{"compound": "amorphous gallium zinc oxide with an atomic Ga:Zn ratio of 1:1", "system": "Zn atom (bonded to 4 O; 2.57 Å from the defect) at interstitial H (charge +1; as a hydroxyl; nearest metals Ga at 2.4 Å, Ga at 2.6 Å, Zn at 2.6 Å, Zn at 2.6 Å and Zn at 2.6 Å)", "method": "r²SCAN", "remark": "such values missed their lab check; a learned potential made the glass; includes a lasting rearrangement of the glass", "⁶⁷Zn quadrupolar coupling constant C_Q [MHz]": 30.0, "electric field gradient asymmetry parameter": 0.18}
{"compound": "fluorine–strontium neutral-atom pair in isolation", "system": "pair energy minus the sum of the isolated-atom energies, lowest state found", "method": "scalar-relativistic PBE0", "remark": "not checked against measurements", "interatomic potential at 1.6 Å [eV]": -2.227, "interatomic potential at 1.8 Å [eV]": -4.789}
{"compound": "β-N4Si3", "system": "O–C defect pair (O_i–C_Si), charge -1, spin 1/2, about C1 symmetry, nucleus: Si with 4 N at 1.71 to 1.75 Å, 1.71 Å from the atom with the most spin", "method": "r2SCAN on HSE06 geometries", "remark": "this charge is never the stable one", "site spin magnetisation (Voronoi-cell integration) [electrons]": 0.004}
{"compound": "amorphous indium gallium oxide with an atomic In:Ga ratio of 2:1", "system": "O atom (bonded to 1 In and 2 Ga at 1.81 to 2.08 Å), sample 1, generated by quenching, no defect introduced", "method": "LAK on r2SCAN geometries", "remark": "such values missed their lab check; a learned potential made the glass", "¹⁷O quadrupole coupling constant (C_Q) [MHz]": 4.58}
{"compound": "near-interface oxygen vacancy in a-Al2O3/a-InGa3Zn2O8", "system": "1.7 Å into the amorphous InGa3Zn2O8 from interface 2, total charge 0, reaction: the O vacancy + H2 → 2 H on its cations", "method": "r²SCAN", "remark": "one path at one site in one model; not checked against measurements", "reaction energy (negative = exothermic) [eV]": -0.12}
{"compound": "a-In–Ga–Zn–O with cation ratio In:Ga:Zn = 2:1:1", "system": "Zn atom (bonded to 4 O; 3.68 Å from the defect) at interstitial H (charge -1; as a hydroxyl; nearest metals Zn at 2.5 Å, Zn at 2.6 Å, In at 2.6 Å, In at 2.8 Å and Ga at 2.8 Å)", "method": "r²SCAN", "remark": "such values missed their lab check; a learned potential made the glass; metals trap two of the electrons, and in HSE06 such forms are almost never as stable as charge +1; includes a lasting rearrangement of the glass", "⁶⁷Zn quadrupolar coupling constant C_Q [MHz]": -14.6, "electric field gradient asymmetry parameter": 0.78}
{"compound": "bare Cu(111) surface", "system": "reaction RuCp2 → C10H9Ru* + H* (by C-H scission; RuCp2 = bis(cyclopentadienyl)ruthenium), in-plane cell area 0.88 nm², pressure of the gas 10 Pa", "method": "transition-state theory on optB88-vdW//r2SCAN+rVV10", "remark": "r2SCAN+rVV10 missed its lab check on sticking probabilities", "Arrhenius activation energy at 250 °C, relative to the adsorbed state [eV]": 0.94, "log10 of the first-order rate constant for reaction of the adsorbed species, in s⁻¹, at 250 °C": 3.2, "log10 of the back-reaction rate constant in s⁻¹ at 250 °C": 6.5, "log10 of the probability of reaction per gas-surface collision at 250 °C": -7.0}
{"compound": "a-In–Ga–Zn–O with cation ratio In:Ga:Zn = 2:2:1", "system": "O atom (of a hydroxyl; neighbours Zn at 2.00 Å (which has 4 O), Ga at 2.01 Å (6 O), In at 2.31 Å (6 O); H at 0.975 Å; 0.98 Å from the defect) at interstitial H (charge -1; as a hydroxyl; nearest metals Ga at 2.4 Å, In at 2.4 Å, Zn at 2.5 Å, Zn at 2.7 Å and In at 3.1 Å)", "method": "r²SCAN", "remark": "not checked against measurements; a learned potential made the glass; metals trap two of the electrons, and in HSE06 such forms are almost never as stable as charge +1; includes a lasting rearrangement of the glass; without the cell's charged background, about 0.2 eV higher per unit of positive charge; with the core hole its sign may differ", "initial-state O 1s core-level binding energy shift relative to the O average in the defect-free film [eV]": 0.60, "initial-state O 1s core-level binding energy shift relative to the same atom in the defect-free structure [eV]": 0.87}